Simulation summary

Cu3InRh2O6 (C2/m)
functional: WC
remark: doubtful: it includes the strain energy of another functional's geometry
mixing enthalpy with respect to R3̄m CuRhO₂ and R3̄m CuInO₂: 2.754 meV/atom